Simulation summary

With LDA on r2SCAN+rVV10 geometries, we obtain for substitutional Gd on the Hf site with a paired O vacancy at the 180° domain boundary on the (010) plane in polar Pca2₁ HfO2 (for a complex in the +1 charge state at (0, 0, 0) and (0.25, -0.25, 0.25) of the nonpolar parent cell, one per 53 Å² of wall, 3-fold oxygen site, tetragonal distortion inverted, polar layers in registry, Pbca-like wall advancing as O moves through the cation plane) (remark: not checked against measurements) an intrinsic domain-wall motion barrier (no defect) for the same wall area of 0.840 eV.
With HSE06 on r2SCAN+rVV10 geometries, we obtain for Zr substituting for Al at the 180° domain wall on (21-30) in wurtzite AlN (IDB* domain wall, kink-to-kink distance 2½ cells, step carried by the kinks already present, charge state q = +1, planar defect density of 1 per 82 Å² of wall) (remark: not checked against measurements) an intrinsic domain-wall motion barrier (no defect) for the same wall area of 1.011 eV.
Calculations on N substituting for O at the 180° domain wall on (110) in ferroelectric orthorhombic (Pca2_1) HfO2 (with the tetragonal pattern reversed and the polar layers in register, charge -1, defect at (0.25, 0.75, 0.25) of the non-polar parent's cell, 3-fold O site, one defect per 73 Å² of wall, wall moving with oxygen crossing the cation plane) with LDA on r2SCAN+rVV10 geometries (remark: not checked against measurements; depends on the cell's width) yield an intrinsic domain-wall motion barrier (no defect) for the same wall area of 0.271 eV.
With PBEsol on r2SCAN+rVV10 geometries, we obtain for Nb_Ti at the 180° (110) domain wall in tetragonal PbTiO3 (biaxially clamped to SrTiO3 along a and b, defect charge state +1, located at (0.5, 0.5, 0.5) of the paraelectric parent cell, periodic wall area 91 Å² per defect) (remark: not checked against measurements) an intrinsic domain-wall motion barrier (no defect) for the same wall area of 0.330 eV.
Calculations on Mg substituting for Al at the 180° domain wall on (10-10) in wurtzite AlN (zigzag inversion domain wall IDB*, defect charge -1, one defect in every 185 Å² of wall plane, wall held planar throughout its motion) with HSE06 on r2SCAN+rVV10 geometries (remark: not checked against measurements) yield an intrinsic domain-wall motion barrier (no defect) for the same wall area of 5.947 eV.
With LDA on r2SCAN+rVV10 geometries, we obtain for substitutional Y on the Zr site with a paired O vacancy at the 180° domain boundary on the (010) plane in polar Pca2₁ ZrO2 (for a complex in the +1 charge state at (0, 0, 0) and (-0.25, -0.25, -0.25) of the nonpolar parent cell, one per 54 Å² of wall, 3-fold oxygen site, tetragonal distortion inverted, polar layers in registry, Pbca-like wall advancing as O moves through the cation plane) (remark: not checked against measurements) an intrinsic domain-wall motion barrier (no defect) for the same wall area of 0.690 eV.
With r2SCAN on r2SCAN+rVV10 geometries, we obtain for La in place of Hf paired with a vacancy of O at the 180° domain wall on (010) in polar orthorhombic (Pca21) Hf0.5Zr0.5O2 (with the tetragonal pattern kept and the polar layers in register, cations ordered in planes that alternate along c, charge +1, defect at (0, 0, 0) and (-0.25, -0.25, 0.25) of the non-polar parent's cell, 3-fold O site, one defect per 53 Å² of wall, wall moving with oxygen staying in its cation tetrahedron) (remark: not checked against measurements) an intrinsic domain-wall motion barrier (no defect) for the same wall area of 0.158 eV.
Calculations on F substituting for O at the 180° domain wall on (010) in ferroelectric orthorhombic (Pca2_1) Hf0.5Zr0.5O2 (wall propagation with each O staying in its own cation tetrahedron, tetragonal mode unflipped, zero polar-layer shift, (001)-layered cations, defect charge +1, 3-fold O site at (0.25, 0.75, 0.25) of the nonpolar prototype cell, areal defect density 1/(53 Å²)) with r2SCAN on r2SCAN+rVV10 geometries (remark: not checked against measurements) yield an intrinsic domain-wall motion barrier (no defect) for the same wall area of 0.158 eV.